DFT results

Calculations on the recoil ejection of CuI from the surface of initially bare Cu(111), then modified (added I: 4.6 per nm²) (kick along the outward normal to the group CuI as a whole with ligands that it shared with its neighbours, which has 9 Cu-Cu and 2 I-Cu bonds to the surface and whose Cu lies 2.22 Å below the highest atom, 0.66 nm² cell at 0 K) with r²SCAN molecular dynamics (remark: not checked against measurements) yield an estimated outward kinetic energy Ek retained by CuI after ejection by a recoil of 6.109 eV of 0.15 eV, an estimated outward kinetic energy Ek retained by CuI after ejection by a recoil of 6.347 eV of 0.61 eV and an estimated outward kinetic energy Ek retained by CuI after ejection by a recoil of 6.898 eV of 1.48 eV.